DFT results

Within rev-vdW-DF2, Ca2Ag2Te2ICl in No. 12 (remark: doubtful: the cell and its end members may not have kept one structure) is found to have an energy of mixing from CaAgTeI and CaAgTeCl in the R-3m structure of 9.172 meV/atom.
Ca4Ag4Te4I3Cl in No. 8 was studied in DFT-LDA (remark: doubtful: it includes the strain energy of another functional's geometry), where its energy of mixing from CaAgTeI and CaAgTeCl in the R-3m structure equals 14.97 meV/atom.